Computed values

When an In atom (bonded to 6 O; 3.86 Å from the defect) at an O vacancy (charge 0; the missing O was bonded to 1 In, 1 Ga and 2 Zn; nearest metals In at 1.5 Å, Ga at 1.8 Å, Zn at 1.8 Å, Zn at 2.8 Å and Ga at 3.7 Å) in amorphous In-Ga-Zn oxide (In:Ga:Zn = 2:1:1) is calculated with LAK on r²SCAN geometries (remark: such values missed their lab check, which had only other elements; a learned potential made the glass), the indium-115 quadrupolar coupling C_Q is 147 MHz.
We ran HSE06 on r²SCAN geometries on an In atom (bonded to 6 O at 2.11 to 2.24 Å) in a-In–Ga–Zn–O with cation ratio In:Ga:Zn = 2:2:1 (defect-free quenched configuration #2) (remark: such values missed their lab check, which had only other elements; a learned potential made the glass) and found that its indium-115 quadrupolar coupling C_Q is 143 MHz.
When an In atom (with a share of the trapped electrons; neighbours O at 2.15, 2.23, 2.31, 2.31 and 2.34 Å; nearest metal In at 2.81 Å; 2.98 Å from the defect) at interstitial H (charge -1; as a hydroxyl; nearest metals Zn at 2.2 Å, Zn at 2.3 Å, Ga at 2.4 Å, In at 2.7 Å and In at 3.0 Å) in a-InGaZnO4 is calculated with DFT (r2SCAN) (remark: such values missed their lab check, which had only other elements; a learned potential made the glass; it may ionize in a larger cell; metals trap two of the electrons, and in HSE06 such forms are almost never as stable as charge +1; includes a lasting rearrangement of the glass), the indium-115 quadrupolar coupling C_Q is -306 MHz and the η (EFG) is 0.33.
When an In atom (bonded to 6 O; 2.92 Å from the defect) at interstitial H (charge +1; as a hydroxyl; nearest metals Zn at 2.2 Å, In at 2.5 Å, In at 2.5 Å, Zn at 2.7 Å and In at 2.8 Å) in a-InZnO (In:Zn = 5:1) is calculated with LAK on r²SCAN geometries (remark: such values missed their lab check, which had only other elements; a learned potential made the glass), the indium-115 quadrupolar coupling C_Q is 110 MHz.
We ran r²SCAN with semicore states on an In atom (bonded to 6 O at 2.10 to 2.28 Å) (the lower in coupling of 2 such) in amorphous In-Ga-Zn oxide (In:Ga:Zn = 1:1:2) (defect-free, quenched sample 6) (remark: such values missed their lab check, which had only other elements; a learned potential made the glass) and found that its indium-115 quadrupolar coupling C_Q is -132 MHz.
We ran DFT (r2SCAN) on an In atom (bonded to 6 O at 2.13 to 2.27 Å) (the higher in coupling of 2 such) in a-In–Ga–Zn–O with cation ratio In:Ga:Zn = 5:1:6 (defect-free quenched configuration #1) (remark: such values missed their lab check, which had only other elements; a learned potential made the glass) and found that its indium-115 quadrupolar coupling C_Q is 69 MHz and its η (EFG) is 0.44.
When an In atom (bonded to 6 O; 3.57 Å from the defect) at an O vacancy holding one H (charge +1; as H on metal; the missing O was bonded to 2 In and 1 Zn; nearest metals Zn at 1.8 Å, In at 2.0 Å, In at 2.3 Å, In at 3.3 Å and Zn at 3.5 Å) in a-In–Ga–Zn–O with cation ratio In:Ga:Zn = 2:1:3 is calculated with LAK on r²SCAN geometries (remark: such values missed their lab check, which had only other elements; a learned potential made the glass), the indium-115 quadrupolar coupling C_Q is 137 MHz.
We ran HSE06 on r²SCAN geometries on an In atom (bonded to 5 O; 3.33 Å from the defect) at an O vacancy (charge +2; the missing O was bonded to 1 In, 1 Ga and 2 Zn; nearest metals Zn at 2.0 Å, Zn at 2.3 Å, In at 2.6 Å, Ga at 2.6 Å and In at 3.3 Å) in amorphous In-Ga-Zn oxide (In:Ga:Zn = 3:1:2) (remark: such values missed their lab check, which had only other elements; a learned potential made the glass) and found that its indium-115 quadrupolar coupling C_Q is 264 MHz.
We ran LAK on r²SCAN geometries on an In atom (bonded to 6 O at 2.07 to 2.33 Å) in a-In–Ga–Zn–O with cation ratio In:Ga:Zn = 1:1:4 (defect-free quenched configuration #4) (remark: such values missed their lab check, which had only other elements; a learned potential made the glass) and found that its indium-115 quadrupolar coupling C_Q is 86 MHz.
When an In atom (bonded to 5 O and 1 H; to 6 O without the defect; 1.96 Å from the defect) at interstitial H (charge -1; as H on metal; nearest metals In at 1.9 Å, In at 2.0 Å, Ga at 2.6 Å, In at 2.9 Å and Ga at 3.4 Å) in a-InGaO (In:Ga = 1:1) is calculated with HSE06 on r²SCAN geometries (remark: such values missed their lab check, which had only other elements; a learned potential made the glass; usually not the lowest form at this charge; includes a lasting rearrangement of the glass), the indium-115 quadrupolar coupling C_Q is 142 MHz.
We ran LAK on r²SCAN geometries on an In atom (bonded to 6 O; 3.05 Å from the defect) at interstitial H (charge -1; as H on metal; nearest metals Zn at 1.7 Å, In at 2.0 Å, In at 3.0 Å, Zn at 3.1 Å and In at 3.5 Å) in a-In–Ga–Zn–O with cation ratio In:Ga:Zn = 5:1:3 (remark: such values missed their lab check, which had only other elements; a learned potential made the glass; usually not the lowest form at this charge) and found that its indium-115 quadrupolar coupling C_Q is 68 MHz.
When an In atom (bonded to 6 O; to 5 O without the defect; 3.42 Å from the defect) at an O vacancy holding one H (charge +1; as H on metal; the missing O was bonded to 4 In; nearest metals In at 1.8 Å, In at 2.6 Å, In at 2.6 Å, In at 3.6 Å and In at 3.6 Å) in amorphous In2O3 is calculated with HSE06 on r²SCAN geometries (remark: such values missed their lab check, which had only other elements; a learned potential made the glass; includes a lasting rearrangement of the glass), the indium-115 quadrupolar coupling C_Q is 362 MHz.
When an In atom (bonded to 5 O; 3.41 Å from the defect) at interstitial H (charge +1; as a hydroxyl; nearest metals In at 2.4 Å, In at 2.8 Å, Zn at 2.8 Å, In at 2.8 Å and In at 2.9 Å) in a-In–Ga–Zn–O with cation ratio In:Ga:Zn = 3:1:1 is calculated with LAK on r²SCAN geometries (remark: such values missed their lab check, which had only other elements; a learned potential made the glass), the indium-115 quadrupolar coupling C_Q is -82 MHz.
We ran LAK on r²SCAN geometries on an In atom (bonded to 4 O; to 5 O without the defect; 2.13 Å from the defect) at an O vacancy (charge +2; the missing O was bonded to 2 In and 1 Ga; nearest metals In at 2.1 Å, In at 2.2 Å, Ga at 2.2 Å, In at 3.2 Å and In at 3.9 Å) in a-In–Ga–Zn–O with cation ratio In:Ga:Zn = 4:1:1 (remark: such values missed their lab check, which had only other elements; a learned potential made the glass) and found that its indium-115 quadrupolar coupling C_Q is 292 MHz.
We ran HSE06 on r²SCAN geometries on an In atom (with a share of the trapped electrons; neighbours O at 2.21, 2.28, 2.32 and 2.48 Å; nearest metal Ga at 2.95 Å; 1.77 Å from the defect) at an O vacancy (charge 0; the missing O was bonded to 2 In and 2 Ga; nearest metals Ga at 1.8 Å, In at 1.8 Å, Ga at 2.2 Å, In at 2.8 Å and Ga at 3.5 Å) in a-InGaO (In:Ga = 1:2) (remark: such values missed their lab check, which had only other elements; a learned potential made the glass; includes a lasting rearrangement of the glass; the sign means little, as η is near 1) and found that its indium-115 quadrupolar coupling C_Q is -111 MHz and its η (EFG) is 0.84.
When an In atom (bonded to 6 O at 2.11 to 2.29 Å) in amorphous In-Zn oxide (In:Zn = 1:3) (defect-free, quenched sample 4) is calculated with HSE06 on r²SCAN geometries (remark: such values missed their lab check, which had only other elements; a learned potential made the glass), the indium-115 quadrupolar coupling C_Q is 148 MHz.